DFT results

Crystal	Case	Theory	Remark	ε(+3/+2) − E_VBM, a-In₂O₃ [eV]
an O vacancy with added S near the interface of amorphous HfO2 on amorphous In2O3	1.0 Å into the amorphous HfO2 from interface 1	TASK	one site in one model; one charge is only metastable; its depth differs with its charge; the same calculation in HSE06 missed its lab check	-0.23